Relaxed structures from a DFT study of Cd in place of Al at the 180° domain wall on (11-20) in wurtzite AlN

They can include metastable forms and reference structures, such as a clean host or a free molecule. Learned potentials proposed many of the starting structures, and made any amorphous part.

The defect with the wall at one place (Al119CdN120, charge -1), relaxed in r2SCAN+rVV10:
240
Lattice="9.9454 0 0 0 10.7515 0 -0.0003 2.6871 23.3518" pbc="T T T"
N 2.798 2.967 0.824
Al 4.713 2.979 0.825
N 7.768 2.97 0.825
Al 9.683 2.981 0.832
N 0.312 4.743 0.822
Al 2.227 4.73 0.823
N 5.283 4.743 0.82
Al 7.197 4.732 0.823
N 2.798 8.343 0.82
N 7.769 8.345 0.821
Al 4.713 8.355 0.822
Al 9.684 8.356 0.824
N 0.313 10.117 0.824
Al 2.227 10.106 0.824
N 5.284 10.118 0.821
Al 7.198 10.107 0.823
Al 4.699 0.273 2.345
Al 9.671 0.274 2.345
Al 2.212 2.061 2.346
Al 7.184 2.062 2.347
Al 4.698 5.65 2.343
N 2.808 5.652 2.349
N 7.78 5.653 2.349
Al 9.671 5.651 2.343
Al 2.212 7.437 2.344
N 5.294 7.435 2.35
Al 7.184 7.438 2.344
N 2.808 0.276 2.351
N 7.78 0.276 2.35
N 0.322 2.059 2.355
N 5.294 2.058 2.352
N 0.322 7.435 2.35
N 2.804 2.959 3.898
Al 4.701 2.96 3.9
N 7.776 2.959 3.899
Al 9.673 2.961 3.9
N 0.317 4.752 3.892
Al 2.214 4.75 3.896
N 5.29 4.752 3.895
Al 7.187 4.751 3.897
N 2.804 8.335 3.897
Al 4.701 8.336 3.898
N 7.776 8.335 3.897
Al 9.673 8.337 3.897
N 0.317 10.128 3.897
Al 2.214 10.126 3.899
N 5.29 10.127 3.898
Al 7.187 10.126 3.899
N 0.322 2.058 5.444
N 5.295 2.058 5.446
Al 4.699 5.649 5.45
Al 9.671 5.65 5.445
N 2.81 5.652 5.44
N 7.781 5.652 5.442
N 0.322 7.435 5.442
N 5.294 7.435 5.445
N 2.809 11.027 5.445
N 7.781 11.028 5.445
Al 2.212 2.06 5.453
Al 7.185 2.062 5.454
Al 2.213 7.437 5.452
Al 7.185 7.438 5.452
Al 4.699 11.025 5.453
Al 9.671 11.025 5.452
N 2.799 2.965 6.974
Al 4.713 2.978 6.976
N 7.77 2.97 6.975
Al 9.685 2.98 6.971
N 0.318 4.74 6.956
Al 2.231 4.729 6.967
N 5.282 4.741 6.971
Al 7.197 4.732 6.972
N 2.798 8.343 6.974
N 7.769 8.345 6.972
Al 4.713 8.355 6.975
Al 9.683 8.357 6.97
N 0.313 10.118 6.97
Al 2.227 10.105 6.973
N 5.284 10.118 6.975
Al 7.198 10.108 6.975
Al 2.899 2.041 8.616
Al 7.874 2.044 8.616
N 4.814 2.053 8.605
N 9.788 2.05 8.595
Al 0.415 5.67 8.589
N 2.331 5.655 8.594
Al 5.383 5.666 8.611
N 7.295 5.657 8.597
Al 2.9 7.418 8.615
N 4.813 7.43 8.604
Al 7.871 7.418 8.613
N 9.787 7.431 8.595
Al 0.412 11.04 8.611
N 2.328 11.028 8.604
Al 5.386 11.042 8.617
N 7.3 11.032 8.604
Al 0.419 2.963 10.129
N 2.312 2.962 10.132
Al 5.397 2.962 10.139
N 7.288 2.965 10.136
Al 2.906 4.748 10.132
N 4.795 4.745 10.125
N 9.775 4.748 10.081
Al 7.888 4.752 10.132
Al 0.422 8.33 10.133
N 2.313 8.335 10.134
Al 5.396 8.334 10.139
N 7.286 8.338 10.13
Al 2.912 10.119 10.136
N 4.801 10.119 10.134
Al 7.883 10.122 10.136
N 9.773 10.112 10.122
N 9.778 2.031 11.652
Al 2.902 2.06 11.69
N 4.798 2.058 11.679
Al 7.885 2.058 11.693
Al 0.411 5.63 11.659
N 2.319 5.64 11.682
Al 5.393 5.65 11.679
N 7.273 5.658 11.662
Al 2.896 7.434 11.7
N 4.792 7.441 11.685
Al 7.88 7.437 11.693
N 9.779 7.439 11.682
Al 0.424 11.018 11.672
N 2.321 11.017 11.68
Al 5.391 11.022 11.692
N 7.285 11.019 11.68
N 9.68 4.623 13.021
Al 0.408 2.936 13.213
Al 5.392 2.941 13.241
N 7.272 2.927 13.242
N 2.317 2.954 13.237
Al 2.947 4.742 13.232
N 4.844 4.732 13.212
Al 7.848 4.735 13.222
N 2.317 8.338 13.245
Al 5.392 8.345 13.235
N 7.272 8.345 13.219
Al 0.408 8.365 13.243
Al 2.899 10.129 13.245
N 4.796 10.136 13.24
Al 7.882 10.126 13.239
N 9.777 10.163 13.218
Al 2.893 2.067 14.799
N 4.79 2.059 14.799
Al 7.878 2.058 14.799
N 9.777 2.065 14.799
Cd 0.431 5.64 14.799
N 2.612 5.643 14.799
Al 5.358 5.644 14.799
N 7.281 5.643 14.799
Al 2.947 7.451 14.799
N 4.844 7.473 14.799
Al 7.847 7.463 14.799
N 9.68 7.687 14.799
Al 0.409 11.023 14.799
N 2.31 11.022 14.799
Al 5.389 11.021 14.799
N 7.289 11.012 14.799
Al 0.407 2.936 16.383
Al 5.392 2.941 16.356
N 7.272 2.927 16.355
N 2.317 2.954 16.361
Al 2.948 4.741 16.365
N 4.845 4.731 16.386
Al 7.848 4.735 16.375
N 2.317 8.338 16.353
Al 5.392 8.345 16.362
N 7.271 8.345 16.379
Al 0.408 8.366 16.354
Al 2.899 10.129 16.352
N 4.796 10.136 16.357
Al 7.881 10.126 16.358
N 9.776 10.163 16.38
N 9.68 4.624 16.577
Al 2.901 2.061 17.91
Al 0.41 5.63 17.941
N 2.318 5.64 17.915
Al 5.392 5.648 17.921
N 7.272 5.658 17.935
Al 2.895 7.434 17.899
N 4.791 7.439 17.912
Al 7.878 7.437 17.907
N 9.778 7.439 17.915
Al 0.422 11.017 17.927
N 2.32 11.018 17.917
Al 5.389 11.021 17.908
N 7.284 11.019 17.917
N 4.797 12.808 17.919
Al 7.884 12.81 17.907
N 9.777 12.782 17.945
Al 0.415 2.962 19.464
N 2.316 2.957 19.468
Al 5.394 2.96 19.455
N 7.291 2.96 19.464
Al 2.902 4.75 19.461
N 4.798 4.749 19.476
Al 7.885 4.753 19.461
N 9.779 4.753 19.518
Al 0.418 8.327 19.46
N 2.317 8.33 19.466
Al 5.393 8.331 19.454
N 7.289 8.333 19.47
Al 2.908 10.12 19.457
N 4.804 10.123 19.466
Al 7.879 10.123 19.457
N 9.776 10.116 19.478
Al 5.397 5.647 21.017
Al 0.428 5.65 21.039
N 2.318 5.651 21.023
N 7.285 5.65 21.023
Al 2.912 7.435 21.012
N 4.801 7.434 21.014
Al 7.883 7.434 21.015
N 9.774 7.433 21.023
Al 0.424 11.023 21.016
N 2.316 11.024 21.014
Al 5.398 11.024 21.011
N 7.288 11.027 21.014
Al 2.911 12.811 21.012
N 4.802 12.809 21.014
Al 7.885 12.812 21.012
N 9.774 12.806 21.023
Al 0.412 2.978 22.538
N 2.329 2.965 22.545
Al 5.386 2.978 22.533
N 7.3 2.967 22.544
Al 2.901 4.728 22.538
N 4.815 4.74 22.549
Al 7.873 4.73 22.539
N 2.328 8.343 22.544
N 7.3 8.344 22.545
Al 0.413 8.356 22.537
Al 5.386 8.355 22.533
Al 2.9 10.106 22.534
N 4.814 10.118 22.543
Al 7.872 10.107 22.534
N 9.787 10.118 22.548
N 9.788 4.74 22.563

The defect with the wall at one place (Al119CdN120, charge -1), relaxed in r2SCAN+rVV10:
240
Lattice="9.9454 0 0 0 10.7515 0 -0.0003 2.6871 23.3518" pbc="T T T"
N 2.8 2.969 0.81
Al 4.715 2.979 0.823
N 7.772 2.965 0.81
Al 9.688 2.977 0.817
N 0.313 4.739 0.801
Al 2.227 4.733 0.822
N 5.286 4.742 0.811
Al 7.202 4.729 0.822
N 2.805 8.346 0.803
N 7.77 8.344 0.8
Al 4.717 8.355 0.817
Al 9.685 8.358 0.795
N 0.314 10.119 0.801
Al 2.229 10.106 0.819
N 5.287 10.119 0.81
Al 7.201 10.106 0.821
N 2.814 0.275 2.336
Al 4.704 0.27 2.345
N 7.787 0.272 2.341
N 0.327 2.049 2.328
Al 2.218 2.059 2.342
N 5.299 2.056 2.34
Al 7.188 2.056 2.342
N 2.812 5.653 2.342
Al 4.703 5.651 2.344
N 7.788 5.65 2.338
Al 9.681 5.652 2.335
N 0.325 7.436 2.288
Al 2.211 7.441 2.337
N 5.305 7.433 2.331
Al 7.194 7.436 2.338
Al 9.678 11.018 2.339
N 2.816 2.956 3.887
Al 4.71 2.959 3.898
N 7.779 2.954 3.886
Al 9.676 2.955 3.878
N 0.322 4.72 3.858
Al 2.215 4.746 3.899
N 5.302 4.746 3.885
Al 7.198 4.749 3.897
N 2.826 8.346 3.869
Al 4.706 8.338 3.885
N 7.781 8.328 3.889
Al 9.689 8.319 3.865
N 0.32 10.128 3.889
Al 2.22 10.125 3.899
N 5.308 10.129 3.891
Al 7.204 10.122 3.906
N 0.419 7.313 5.227
N 0.323 2.1 5.424
Al 2.218 2.063 5.445
N 5.304 2.072 5.446
N 2.827 5.616 5.449
Al 4.708 5.63 5.447
N 7.784 5.643 5.443
Al 9.692 5.625 5.42
Al 2.251 7.424 5.428
N 5.254 7.42 5.418
Al 7.151 7.43 5.438
N 2.828 11.034 5.425
Al 4.707 11.033 5.441
Al 9.691 11.053 5.449
Al 7.201 2.066 5.451
N 7.783 11.025 5.451
N 2.811 2.949 7.005
Al 4.71 2.958 7.005
N 7.79 2.958 7.005
Al 9.691 2.96 7.005
Al 2.221 4.747 7.005
N 5.309 4.747 7.005
N 0.323 4.754 7.004
Al 7.207 4.755 7.005
N 2.817 8.332 7.005
Al 4.742 8.333 7.005
N 7.487 8.331 7.004
Cd 9.667 8.328 7.005
Al 7.152 10.139 7.005
Al 2.252 10.151 7.005
N 5.255 10.162 7.005
N 0.419 10.374 7.005
N 0.323 2.1 8.585
Al 2.218 2.063 8.563
N 5.304 2.072 8.563
Al 7.201 2.066 8.558
N 2.827 5.616 8.561
Al 4.707 5.63 8.562
N 7.784 5.643 8.566
Al 9.692 5.625 8.589
Al 2.251 7.423 8.581
N 5.254 7.42 8.591
Al 7.151 7.43 8.57
N 2.828 11.033 8.585
Al 4.707 11.033 8.568
N 7.783 11.025 8.558
Al 9.691 11.053 8.56
N 0.42 7.312 8.782
N 2.816 2.956 10.122
Al 4.711 2.958 10.114
N 7.78 2.955 10.122
Al 9.677 2.954 10.133
Al 2.216 4.747 10.112
N 5.303 4.745 10.124
Al 7.199 4.749 10.115
N 2.827 8.347 10.14
Al 4.707 8.337 10.126
N 7.782 8.329 10.119
Al 9.689 8.319 10.146
N 0.321 10.127 10.12
Al 2.221 10.126 10.112
N 5.308 10.128 10.117
Al 7.205 10.123 10.105
N 0.322 4.719 10.15
N 0.323 2.052 11.683
Al 2.221 2.06 11.662
N 5.296 2.06 11.672
Al 7.192 2.057 11.662
N 2.808 5.648 11.67
Al 4.706 5.649 11.66
N 7.784 5.646 11.673
Al 9.685 5.65 11.67
N 0.32 7.441 11.723
Al 2.214 7.442 11.667
N 5.301 7.438 11.681
Al 7.197 7.438 11.666
N 2.81 11.021 11.675
Al 4.707 11.02 11.66
N 7.783 11.018 11.671
Al 9.681 11.015 11.666
N 2.812 2.964 13.22
Al 4.702 2.961 13.217
N 7.784 2.961 13.219
Al 9.676 2.959 13.222
N 0.326 4.743 13.229
Al 2.215 4.75 13.217
N 5.298 4.746 13.219
Al 7.189 4.748 13.217
N 2.814 8.339 13.228
Al 4.703 8.336 13.223
N 7.782 8.34 13.228
Al 9.672 8.339 13.244
N 0.326 10.122 13.228
Al 2.217 10.123 13.22
N 5.298 10.122 13.22
Al 7.188 10.123 13.218
Al 2.228 2.044 14.739
Al 7.2 2.043 14.739
N 5.286 2.055 14.749
Al 4.714 5.666 14.739
Al 9.687 5.666 14.744
Al 2.227 7.419 14.744
Al 7.199 7.417 14.743
Al 4.714 11.043 14.738
N 7.772 11.031 14.75
Al 9.687 11.045 14.742
N 0.313 2.055 14.754
N 2.8 5.655 14.75
N 7.771 5.654 14.751
N 0.312 7.428 14.769
N 5.285 7.429 14.754
N 2.8 11.033 14.751
Al 0.416 2.98 16.382
N 2.331 2.968 16.378
Al 5.388 2.979 16.38
N 7.302 2.967 16.378
Al 2.902 4.731 16.38
N 4.817 4.742 16.378
Al 7.874 4.73 16.381
N 9.788 4.741 16.382
N 2.332 8.345 16.383
N 7.302 8.343 16.381
Al 0.417 8.356 16.39
Al 5.388 8.355 16.383
Al 2.903 10.107 16.381
N 4.818 10.118 16.377
Al 7.874 10.106 16.38
N 9.788 10.118 16.379
Al 2.916 2.062 17.902
Al 7.888 2.061 17.901
Al 0.429 5.649 17.903
Al 5.402 5.649 17.902
N 2.32 5.652 17.908
N 7.292 5.651 17.908
Al 2.916 7.437 17.904
N 4.806 7.434 17.91
Al 7.888 7.436 17.904
N 9.778 7.434 17.912
Al 0.429 11.026 17.9
N 2.32 11.028 17.907
Al 5.402 11.025 17.901
N 7.292 11.027 17.906
N 4.806 12.81 17.907
N 9.778 12.811 17.908
Al 0.427 2.961 19.455
N 2.324 2.959 19.454
Al 5.4 2.96 19.456
N 7.297 2.958 19.454
Al 7.886 4.75 19.456
Al 2.913 4.75 19.457
N 4.81 4.751 19.456
N 9.783 4.752 19.455
Al 0.427 8.336 19.458
N 2.324 8.335 19.457
Al 5.4 8.336 19.457
N 7.297 8.334 19.456
Al 2.913 10.126 19.455
N 4.81 10.127 19.453
Al 7.886 10.126 19.454
N 9.783 10.127 19.45
Al 0.429 5.649 21.009
Al 5.401 5.649 21.011
N 2.32 5.652 21.003
N 7.292 5.65 21.003
Al 2.915 7.437 21.012
N 4.806 7.434 21.003
Al 7.888 7.435 21.011
N 9.778 7.433 21.002
Al 0.429 11.025 21.003
N 2.32 11.028 21
Al 5.401 11.025 21.008
N 7.29 11.028 20.998
Al 2.916 12.813 21.009
N 4.806 12.81 21.003
Al 7.888 12.812 21.009
N 9.778 12.81 21
Al 0.417 2.981 22.528
N 2.331 2.969 22.53
Al 5.388 2.979 22.533
N 7.302 2.967 22.532
Al 2.902 4.732 22.533
N 4.817 4.742 22.533
Al 7.874 4.729 22.531
N 9.787 4.742 22.528
N 2.331 8.345 22.533
N 7.301 8.34 22.532
Al 0.415 8.355 22.529
Al 5.387 8.353 22.533
Al 2.903 10.107 22.53
N 4.818 10.117 22.528
Al 7.869 10.104 22.525
N 9.782 10.116 22.514

The defect with the wall at one place (Al119CdN120, charge -1), relaxed in r2SCAN+rVV10:
240
Lattice="9.9454 0 0 0 10.7515 0 -0.0003 2.6871 23.3518" pbc="T T T"
N 2.796 2.967 0.814
Al 4.711 2.979 0.821
N 7.768 2.968 0.814
Al 9.683 2.98 0.82
N 0.31 4.742 0.815
Al 2.224 4.73 0.821
N 5.282 4.742 0.815
Al 7.197 4.731 0.822
N 2.796 8.343 0.816
N 7.768 8.343 0.817
Al 4.711 8.354 0.822
Al 9.683 8.355 0.823
N 0.31 10.117 0.81
Al 2.224 10.106 0.819
N 5.282 10.118 0.813
Al 7.196 10.106 0.82
N 2.808 0.275 2.34
Al 4.697 0.273 2.34
N 7.779 0.276 2.341
Al 9.669 0.274 2.334
N 0.321 2.059 2.341
Al 2.211 2.06 2.341
N 5.293 2.058 2.344
Al 7.183 2.061 2.342
Al 4.698 5.648 2.344
Al 9.67 5.649 2.342
N 2.807 5.651 2.344
N 7.779 5.651 2.345
N 0.321 7.433 2.343
Al 2.211 7.436 2.343
N 5.293 7.433 2.345
Al 7.183 7.436 2.345
N 2.803 2.958 3.89
Al 4.7 2.959 3.898
N 7.775 2.959 3.89
Al 9.672 2.961 3.894
Al 2.213 4.749 3.896
N 0.316 4.752 3.889
N 5.29 4.751 3.892
Al 7.187 4.75 3.899
N 2.803 8.332 3.892
Al 4.701 8.334 3.898
N 7.776 8.333 3.893
Al 9.673 8.335 3.895
N 0.317 10.125 3.875
Al 2.213 10.124 3.892
N 5.29 10.125 3.887
Al 7.187 10.125 3.894
N 0.321 2.057 5.431
Al 2.211 2.057 5.447
N 5.294 2.058 5.442
N 2.81 5.649 5.438
N 7.78 5.651 5.444
N 0.32 7.432 5.436
Al 2.209 7.434 5.45
N 5.296 7.432 5.441
N 2.813 11.027 5.43
Al 4.7 11.024 5.444
N 7.78 11.028 5.434
Al 9.671 11.024 5.43
Al 7.186 2.061 5.451
Al 4.699 5.647 5.452
Al 9.671 5.648 5.45
Al 7.187 7.439 5.456
N 0.33 10.118 6.923
N 2.792 2.959 6.97
Al 4.705 2.973 6.977
N 7.774 2.968 6.968
Al 9.688 2.972 6.969
N 0.32 4.731 6.958
Al 2.231 4.723 6.967
N 5.28 4.736 6.972
Al 7.196 4.727 6.975
N 2.798 8.338 6.968
N 7.771 8.35 6.974
Al 4.711 8.352 6.973
Al 9.688 8.362 6.971
Al 2.233 10.105 6.962
N 5.278 10.115 6.961
Al 7.195 10.112 6.971
Al 2.884 2.037 8.621
Al 7.875 2.044 8.616
N 4.796 2.055 8.608
N 9.793 2.055 8.6
N 2.334 5.646 8.596
Al 0.419 5.657 8.594
Al 5.381 5.664 8.614
N 7.292 5.654 8.601
Al 2.895 7.413 8.611
N 4.806 7.423 8.599
Al 7.881 7.414 8.614
N 9.792 7.396 8.57
Al 0.404 11.027 8.578
N 2.329 11.02 8.598
Al 5.381 11.047 8.602
N 7.274 11.05 8.586
N 9.675 9.994 9.908
Al 0.414 2.99 10.137
N 2.314 2.963 10.143
Al 5.398 2.97 10.129
N 7.271 2.974 10.116
Al 2.905 4.748 10.139
Al 7.888 4.749 10.133
N 4.795 4.755 10.14
N 9.775 4.782 10.116
Al 0.414 8.314 10.105
N 2.314 8.332 10.134
Al 5.398 8.319 10.134
N 7.271 8.307 10.139
Al 2.953 10.113 10.124
N 4.842 10.102 10.11
Al 7.851 10.11 10.112
Al 2.95 2.073 11.696
N 4.847 2.097 11.695
Al 7.85 2.087 11.697
N 9.682 2.309 11.694
Al 0.411 5.648 11.696
N 2.311 5.644 11.693
Al 5.391 5.645 11.697
N 7.291 5.636 11.694
Al 2.894 7.441 11.696
N 4.792 7.434 11.694
Al 7.88 7.434 11.696
N 9.779 7.442 11.693
Cd 0.432 11.013 11.69
N 2.612 11.017 11.692
Al 5.36 11.02 11.696
N 7.284 11.018 11.694
Al 0.409 2.988 13.249
N 2.317 2.961 13.248
Al 2.899 4.752 13.247
Al 5.393 2.968 13.258
N 7.272 2.969 13.275
N 4.796 4.759 13.254
Al 7.883 4.75 13.253
N 9.777 4.787 13.275
Al 0.408 8.312 13.277
N 2.317 8.329 13.256
Al 5.392 8.316 13.251
N 7.272 8.303 13.251
Al 2.948 10.117 13.259
N 4.845 10.107 13.281
Al 7.849 10.111 13.27
N 9.681 10 13.47
Al 2.895 2.058 14.794
N 4.792 2.063 14.808
Al 7.879 2.061 14.802
N 9.779 2.062 14.809
Al 0.423 5.641 14.822
N 2.32 5.641 14.812
Al 5.389 5.645 14.804
N 7.284 5.643 14.812
Al 2.901 7.436 14.804
N 4.797 7.432 14.814
Al 7.884 7.433 14.802
N 9.777 7.407 14.84
Al 0.41 11.006 14.834
N 2.318 11.016 14.809
Al 5.393 11.024 14.816
N 7.272 11.033 14.83
Al 0.418 2.95 16.357
N 2.316 2.955 16.36
Al 5.392 2.954 16.351
N 7.289 2.957 16.365
Al 2.907 4.745 16.354
N 4.803 4.746 16.361
Al 7.878 4.747 16.354
N 9.776 4.739 16.372
Al 0.414 8.337 16.361
N 2.315 8.333 16.363
Al 5.392 8.335 16.352
N 7.29 8.335 16.359
Al 2.901 10.125 16.357
N 4.798 10.124 16.37
Al 7.885 10.129 16.358
N 9.778 10.127 16.411
Al 2.907 2.062 17.905
N 4.804 2.061 17.912
Al 7.878 2.06 17.907
N 9.776 2.061 17.919
Al 0.42 5.644 17.909
N 2.319 5.645 17.911
Al 5.394 5.645 17.904
N 7.291 5.647 17.911
Al 2.906 7.438 17.905
N 4.805 7.436 17.911
Al 7.88 7.439 17.904
N 9.777 7.434 17.92
Al 0.423 11.023 17.93
N 2.32 11.023 17.919
Al 5.392 11.02 17.909
N 7.288 11.022 17.919
Al 0.422 2.96 19.457
N 2.32 2.958 19.462
Al 5.395 2.958 19.454
N 7.292 2.958 19.463
Al 2.909 4.749 19.454
N 4.806 4.75 19.461
Al 7.881 4.75 19.455
N 9.778 4.75 19.466
Al 0.421 8.334 19.459
N 2.32 8.333 19.463
Al 5.395 8.333 19.454
N 7.292 8.333 19.463
Al 2.91 10.124 19.459
N 4.806 10.124 19.466
Al 7.881 10.125 19.459
N 9.778 10.124 19.48
Al 0.425 5.649 21.013
Al 5.398 5.648 21.01
N 2.316 5.65 21.009
N 7.288 5.65 21.009
Al 2.912 7.435 21.011
N 4.802 7.433 21.009
Al 7.884 7.435 21.011
N 9.774 7.433 21.013
Al 0.426 11.025 21.02
N 2.316 11.026 21.013
Al 5.398 11.024 21.013
N 7.288 11.026 21.013
Al 2.912 12.811 21.01
N 4.802 12.809 21.008
Al 7.884 12.811 21.011
N 9.775 12.809 21.011
Al 0.413 2.98 22.531
N 2.327 2.967 22.537
Al 5.385 2.978 22.531
N 7.299 2.967 22.538
Al 2.899 4.73 22.532
N 4.814 4.742 22.538
Al 7.871 4.73 22.532
N 9.785 4.742 22.539
N 2.327 8.342 22.539
N 7.299 8.342 22.539
Al 0.412 8.354 22.534
Al 5.385 8.354 22.532
Al 2.899 10.105 22.534
N 4.814 10.116 22.54
Al 7.871 10.105 22.535
N 9.785 10.116 22.544

The defect with the wall at one place (Al119CdN120, charge -1), relaxed in r2SCAN+rVV10:
240
Lattice="9.9454 0 0 0 10.7515 0 -0.0003 2.6871 23.3518" pbc="T T T"
N 2.793 2.967 0.814
Al 4.708 2.98 0.82
N 7.765 2.968 0.813
Al 9.68 2.981 0.82
N 0.307 4.742 0.815
Al 2.222 4.73 0.822
N 5.279 4.743 0.814
Al 7.194 4.731 0.821
N 2.793 8.343 0.816
N 7.765 8.344 0.816
Al 4.708 8.355 0.821
Al 9.68 8.356 0.823
N 0.307 10.118 0.81
Al 2.221 10.105 0.819
N 5.279 10.118 0.811
Al 7.193 10.106 0.818
N 2.803 0.276 2.341
Al 4.692 0.274 2.337
N 7.775 0.277 2.338
Al 9.665 0.275 2.333
N 0.316 2.06 2.341
Al 2.207 2.061 2.341
N 5.289 2.059 2.343
Al 7.179 2.061 2.339
Al 4.693 5.649 2.342
N 2.803 5.651 2.344
N 7.776 5.652 2.343
Al 9.666 5.65 2.341
N 0.317 7.434 2.343
Al 2.207 7.436 2.342
N 5.29 7.434 2.344
Al 7.179 7.436 2.342
N 2.798 2.959 3.89
Al 4.695 2.96 3.897
N 7.77 2.961 3.887
Al 9.668 2.961 3.895
N 0.312 4.751 3.887
Al 2.209 4.75 3.898
N 5.284 4.751 3.89
Al 7.182 4.752 3.897
N 2.799 8.334 3.891
Al 4.696 8.335 3.898
N 7.771 8.336 3.89
Al 9.669 8.335 3.897
N 0.313 10.125 3.875
Al 2.209 10.126 3.895
N 5.284 10.126 3.884
Al 7.181 10.127 3.891
N 0.31 2.063 5.434
Al 2.207 2.06 5.445
N 5.283 2.063 5.44
Al 7.181 2.064 5.442
N 2.799 5.645 5.443
Al 4.696 5.647 5.446
N 7.772 5.649 5.439
Al 9.67 5.647 5.442
N 0.311 7.439 5.439
Al 2.207 7.438 5.446
N 5.288 7.437 5.44
Al 7.186 7.441 5.448
N 2.799 11.023 5.436
Al 4.693 11.023 5.437
N 7.77 11.025 5.428
Al 9.668 11.024 5.424
N 0.32 10.128 6.95
N 2.796 2.955 6.992
Al 4.685 2.961 7
N 7.775 2.968 6.982
Al 9.667 2.955 7
N 0.317 4.737 6.979
Al 2.206 4.741 7.002
N 5.289 4.745 6.988
Al 7.179 4.749 6.998
N 2.806 8.338 6.986
Al 4.694 8.337 6.998
N 7.779 8.342 6.994
Al 9.673 8.343 7.007
Al 2.208 10.125 7.001
N 5.287 10.119 6.971
Al 7.174 10.128 6.989
N 0.305 2.05 8.523
Al 2.222 2.027 8.534
N 5.265 2.067 8.521
Al 7.18 2.059 8.517
N 2.8 5.644 8.519
Al 4.71 5.663 8.523
N 7.766 5.654 8.515
Al 9.683 5.668 8.503
N 0.335 7.403 8.493
Al 2.235 7.409 8.517
N 5.277 7.425 8.516
Al 7.194 7.416 8.525
N 2.813 11.021 8.52
Al 4.733 11.042 8.512
Al 9.646 11.034 8.478
N 7.721 11.053 8.497
N 9.699 9.979 9.951
N 7.281 2.986 10.138
N 9.799 4.783 10.134
Al 0.413 8.321 10.142
N 4.871 10.105 10.124
Al 7.849 10.089 10.139
Al 0.406 3.011 10.16
N 2.331 2.963 10.159
Al 5.386 2.996 10.161
Al 2.892 4.731 10.168
Al 7.884 4.734 10.164
N 4.807 4.756 10.162
N 2.34 8.33 10.152
Al 5.386 8.336 10.168
N 7.279 8.311 10.166
Al 2.954 10.088 10.158
Al 2.957 2.067 11.69
N 4.847 2.092 11.697
Al 7.857 2.085 11.689
N 9.683 2.307 11.697
Al 0.42 5.647 11.697
N 2.313 5.645 11.699
Al 5.4 5.648 11.695
N 7.294 5.641 11.698
Al 2.904 7.435 11.695
N 4.793 7.43 11.7
Al 7.89 7.433 11.694
N 9.782 7.434 11.701
Cd 0.442 11.023 11.694
N 2.614 11.015 11.698
Al 5.374 11.022 11.691
N 7.289 11.022 11.695
N 2.323 2.957 13.247
Al 0.415 2.987 13.252
Al 5.397 2.968 13.26
N 7.277 2.967 13.273
Al 2.905 4.749 13.251
Al 7.887 4.748 13.256
N 4.802 4.759 13.254
N 9.782 4.785 13.277
Al 0.414 8.311 13.283
N 2.322 8.326 13.258
Al 5.399 8.317 13.256
N 7.278 8.302 13.253
Al 2.954 10.113 13.263
N 4.851 10.107 13.279
Al 7.855 10.11 13.273
N 9.685 9.998 13.472
Al 2.898 2.056 14.795
N 4.795 2.062 14.808
Al 7.882 2.06 14.801
N 9.782 2.061 14.81
Al 0.426 5.639 14.824
N 2.324 5.639 14.813
Al 5.393 5.644 14.805
N 7.287 5.642 14.813
Al 2.905 7.434 14.806
N 4.801 7.431 14.816
Al 7.888 7.433 14.803
N 9.781 7.404 14.842
Al 0.414 11.004 14.835
N 2.322 11.014 14.811
Al 5.396 11.023 14.815
N 7.276 11.033 14.83
Al 0.42 2.949 16.358
N 2.318 2.953 16.36
Al 5.394 2.953 16.352
N 7.292 2.956 16.364
Al 2.91 4.743 16.355
N 4.806 4.745 16.362
Al 7.881 4.746 16.355
N 9.778 4.737 16.374
Al 0.417 8.335 16.363
N 2.317 8.332 16.364
Al 5.395 8.334 16.353
N 7.293 8.335 16.36
Al 2.904 10.124 16.359
N 4.8 10.123 16.37
Al 7.887 10.129 16.358
N 9.781 10.126 16.413
Al 2.909 2.061 17.905
N 4.806 2.06 17.912
Al 7.88 2.06 17.907
Al 0.421 5.643 17.91
N 2.32 5.644 17.911
Al 5.395 5.644 17.905
N 7.292 5.646 17.912
Al 2.908 7.436 17.906
N 4.806 7.435 17.912
Al 7.882 7.438 17.905
N 9.778 7.433 17.921
Al 0.424 11.022 17.931
N 2.322 11.023 17.92
Al 5.394 11.019 17.91
N 7.289 11.021 17.919
N 9.778 12.812 17.92
Al 0.422 2.959 19.458
N 2.32 2.958 19.462
Al 5.395 2.958 19.454
N 7.292 2.958 19.463
Al 2.909 4.748 19.455
N 4.806 4.749 19.462
Al 7.881 4.749 19.455
N 9.779 4.749 19.467
Al 0.422 8.333 19.46
N 2.32 8.332 19.463
Al 5.395 8.333 19.455
N 7.292 8.333 19.463
Al 2.91 10.124 19.459
N 4.806 10.124 19.466
Al 7.882 10.124 19.459
N 9.778 10.124 19.481
Al 0.425 5.649 21.013
N 2.315 5.65 21.009
Al 5.398 5.648 21.01
N 7.287 5.65 21.009
Al 2.911 7.435 21.012
N 4.801 7.433 21.009
Al 7.884 7.435 21.011
N 9.774 7.432 21.013
Al 0.425 11.024 21.021
N 2.316 11.026 21.013
Al 5.398 11.024 21.013
N 7.287 11.026 21.013
Al 2.912 12.811 21.011
N 4.801 12.809 21.008
Al 7.884 12.811 21.011
N 9.774 12.809 21.011
Al 0.411 2.98 22.531
N 2.326 2.967 22.537
Al 5.383 2.979 22.53
N 7.297 2.967 22.537
Al 2.897 4.729 22.532
N 4.811 4.742 22.538
Al 7.869 4.729 22.531
N 9.784 4.742 22.539
N 2.326 8.341 22.539
N 7.297 8.342 22.538
Al 0.41 8.354 22.534
Al 5.383 8.354 22.532
Al 2.897 10.104 22.534
N 4.812 10.117 22.54
Al 7.87 10.105 22.534
N 9.784 10.116 22.544
